First-principles data

[GGA-PBE] indium antimonide-I: empirically estimated Vickers hardness = 2.972 GPa, longitudinal wave speed c_L in a polycrystal = 3.449 km/s, aggregate shear-wave velocity V_S = 1.924 km/s, Debye characteristic temperature from elastic data = 191.5 K; vs measured: microindentation hardness 225 kgf/mm² (zinc blende, 20 g load, PMT-3 microhardness tester), longitudinal speed of sound 3.66 km/s (298 K), transverse speed of sound 1.91 km/s (293 K), Debye temperature 202 K
[MACE-MPA-0 (machine-learned potential)] ordered AlSb0.25As0.75 (P-43m, cubic): empirically estimated Vickers hardness = 4.597 GPa, longitudinal wave speed c_L in a polycrystal = 5.393 km/s, aggregate shear-wave velocity V_S = 2.825 km/s, Debye characteristic temperature from elastic data = 322.9 K